Calculated properties

Formula  Space group  Functional  Remark  Result
CrW2CN2  Amm2, #38  PBE  -  near-Fermi-level density of states (DOS, window half-width ≈ 0.2 eV) 0.447 states/eV per atom
CaMnAsBr  Pmm2  PBEsol  not the ground state  near-Fermi-level density of states (DOS, window half-width ≈ 0.2 eV) 0.227 states/eV per atom; average Fermi velocity 2.944 10⁵ m/s; spin polarization near the Fermi level -27.27 %; largest single-site spin moment (m_max) 4.255 μB